With r2SCAN+rVV10, we obtain for a Si atom (in H4NSi2; bonded to 3 H and N) of reacted trisilylamine (split into SiH2 (on N and Ta), 3 × H (on Ta) and H4NSi2 (on N and Ta)) on uncovered, distorted (100) face of TaN in its cubic phase (surface coverage 0.65 nm⁻²) (remark: the thin slab distorts; the surface is metastable, as it has a lower form; other products may be lower) a smallest bond length d(Si–H) of 1.48 Å, a longest Si–H bond length of 1.55 Å, a r(Si-N) of 1.68 Å and a z − z(top heavy atom of the adsorbate-free surface) of 2.2 Å.
Calculations on a Ga atom (bonded to 5 O; 3.44 Å from the defect) at an O vacancy holding two H (charge 0; as two H on metals; the missing O was bonded to 3 Ga; nearest metals Ga at 1.8 Å, Ga at 1.8 Å, Ga at 2.5 Å, Ga at 3.1 Å and Ga at 3.5 Å) in amorphous Ga2O3 (a-Ga2O3) with DFT (r2SCAN) (remark: such values missed their lab check; a learned potential made the glass) yield a ⁷¹Ga QCC (C_Q) of 14.0 MHz and an asymmetry parameter η of the electric field gradient tensor of 0.54.
Calculations on bis(cyclopentadienyl)ruthenium adsorbed on a full inhibitor layer of (dimethylamino)trimethylsilane (bound by SiMe3(NMe2) + H* → SiC3H9* + C2H7N; 0.7 per nm²) on methylated amorphous SiO2 (a model of SiOCH), with 2.8 Si-CH3 and 1.4 OH per nm² (1.45 nm² cell, gas at 10 Pa) with transition-state theory on rev-vdW-DF2//r2SCAN+rVV10 (remark: not checked against measurements; one patch of a glass that a learned potential made; the slab may have a lower form; with estimated vibrations) yield a log10(θ) at adsorption-desorption equilibrium for the intact molecule, 250 °C, reactions ignored of -7.8.
With harmonic transition-state theory on optB88-vdW//rev-vdW-DF2, we obtain for the reaction Al(C2H5)2* → Al(C2H5)* + C2H5* on Al-terminated RuAl(100) (remark: the same calculation in rev-vdW-DF2 missed its lab check on barriers) a lg(k_fwd/s⁻¹) at 200 °C of 8.0, a lg(k_fwd/s⁻¹) at 300 °C of 8.8, a lg(k_fwd/s⁻¹) at 400 °C of 9.4 and a log10 of the reverse rate coefficient in s⁻¹ per surface site at 300 °C, for unit coverages of the reacting species of 10.3.
With DFT (r2SCAN), we obtain for diffusion of the Ti vacancy along the metastable form of the coincidence interface of C54 TiSi2(001) with N-terminated wurtzite AlN(000-1) (AlN strained 2.5% and 1.9% to fit a 4:9 ratio of surface cells at 0.1° rotation, in the setting with a shortest and c longest) (remark: this method missed its lab check; an idealized interface; the clean interface may be only metastable) a segregation energy referenced to the identical defect in bulk TiSi2 (negative values favor segregation) of -2.54 eV.
Calculations on polar orthorhombic (Pca21) Hf0.5Zr0.5O2 with N on 3.12% of the anion sites and compensating vacancies on 1.56% of the O sites ((001) film at 0% biaxial strain, one quasi-random Hf16Zr16O61N2 cell, single domain, axis 1 the long one and 3 along the polarization as counted from fluorite) with DFT (r2SCAN) (remark: not checked against measurements) yield an elastic tensor component C44 of 86 GPa, an elastic tensor component C55 of 84 GPa and an elastic tensor component C66 of 119 GPa.
Calculations on Lu-doped polar orthorhombic ZrO2 (Pca2₁) with Lu on 6.25% of cation sites and charge-compensating vacancies on 1.56% of O sites ((001) film, -2% biaxial strain, Zr30Lu2O63 SQS cell, single domain, axis 1 = long axis, axis 3 ∥ P (fluorite reference)) with DFT (r2SCAN) (remark: not checked against measurements; functionals disagree widely) yield a 33 component of the piezoelectric stress tensor e of -0.59 C/m2.
Calculations on a Zn atom (with a share of the trapped electrons; neighbours O at 1.98, 1.99 and 2.06 Å; nearest metal Zn at 2.51 Å; 1.91 Å from the defect) at an O vacancy (charge 0; the missing O was bonded to 4 Zn; nearest metals Zn at 1.5 Å, Zn at 1.9 Å, Zn at 2.2 Å, Zn at 2.3 Å and Zn at 3.3 Å) in indium zinc oxide (amorphous, 1 In per 3 Zn) with HSE06 ΔSCF on r2SCAN geometries (remark: not checked against measurements; a learned potential made the glass; includes a lasting rearrangement of the glass) yield a Zn 2p XPS binding energy shift vs. the mean over Zn atoms in the defect-free film of -0.15 eV.
Calculations on Al on Zn's site next to a vacancy of Zn in wurtzite ZnO (P63mc) (charge +1, spin 1, about Cs symmetry, nucleus: Zn with 4 O at 1.94 to 2.00 Å, 2.0 Å from the atom with the most spin, mean of 2 alike, the higher in isotropic coupling's size of 2 such) with hybrid DFT (HSE06) (remark: the isotropic part lacks core polarization) yield an isotropic hyperfine coupling constant of ⁶⁷Zn of -10.0 MHz and an axial hyperfine parameter b(⁶⁷Zn) (where A∥ = a + 2b) of -1.00 MHz.
Calculations on the C_i defect in beta-trisilicon tetranitride (spin magnetic moments of 1 and 0 μB in charge states -1 and -2, respectively, metastable in charge state -2) with DD-r2SCAN (remark: such values missed their lab check) yield an E_rel (q = -1, from the q = -2 geometry) of 1.83 eV and an E_rel (q = -2, from the q = -1 geometry) of 1.07 eV.
With ωB97X-D3(BJ), we obtain for the reactant complex of the gas-phase ligand exchange RhCp(CO)2 + Al(CH3)3 → Rh(CH3)(CO)2 + Al(CH3)2Cp (S = 0) an entropy relative to the separated reactants at 298 K and 1 bar of -194.3 J/(mol K), a d(Rh–Al) of the additional bond between the reactants of 2.74 Å, a MBO(Rh–Al) for the additional bond between reactants 1 and 2 of 0.15 and a net Hirshfeld charge on the first reactant moiety of 0.36 e.
With r2SCAN+rVV10, we obtain for an adsorbed Cu3 cluster on fully passivated Si(100)-(2×1) with one Si–NH2 and one Si–H bond per dimer and every NH2 on the same side of the dimer row (before reaction with the surface) (remark: this method missed its lab check; may include a change of the surface itself; an atom lies within the surface; rests on an intact structure that is metastable against reacting with the surface; the flat form may be barely stable, or a saddle) an energy of the heaped or upright form less the flat-lying form of 0.16 eV.
Calculations on Na/Sc co-substituted wurtzite ZnO with cation-site fractions of 4.17% Na and 4.17% Sc (zero stress, one Zn44Na2Sc2O48 special quasirandom structure (SQS)) with hybrid DFT (HSE06) (remark: not checked against measurements) yield a longitudinal acoustic velocity along c (open circuit) of 6.28 km/s.
With rev-vdW-DF2//PBE0-D3(BJ), we obtain for the gas-phase reaction Al(C2H5)F2 → Al(C2H5)F + F (remark: not checked against measurements) a 298 K enthalpy of reaction of 658.0 kJ/mol.
Calculations on the gas-phase dissociative ionization e⁻ + SiMe3(OAc) → SiMe3 + OAc⁺ (rearranged) + 2 e⁻ with r2SCAN-D4//ωB97X-D3(BJ) (remark: not checked against measurements) yield a 0 K thermochemical limit for the reaction of 12.81 eV.
With r2SCAN with a full core hole, we obtain for an O atom (neighbours Zn at 1.96 Å (which has 4 O), Ga at 2.03 Å (5 O), In at 2.13 Å (5 O), In at 2.29 Å (6 O); 2.71 Å from the defect) at an O vacancy (charge +2; the missing O was bonded to 1 In, 1 Ga and 2 Zn; nearest metals Zn at 2.2 Å, Zn at 2.4 Å, In at 2.4 Å, Ga at 3.0 Å and In at 3.6 Å) in amorphous InGaZnO4 (a-InGaZnO4) (convolved with a 1 eV broadening function, energies calibrated on the observed peak of ZnO) (remark: such values missed their lab check; a learned potential made the glass; includes a lasting rearrangement of the glass) a X-ray absorption onset E_onset at the O K edge (0.25 Mb criterion) of 531.28 eV, a center of gravity of the O K-edge absorption from 528 to 548 eV of 538.65 eV, an O K-edge NEXAFS peak position (1st of 3) of 534.1 eV, an O K-edge photoabsorption peak location (no. 2 of 3) of 538.4 eV and an energy of the 3rd of 3 peaks in the O K-edge XAS spectrum of 541.9 eV.